Calculated properties

[r2SCAN+D3(BJ)] CdTa2O6 (Imm2), same cell size and shape as ZnTa2O6: calculated E_gap = 3.41 eV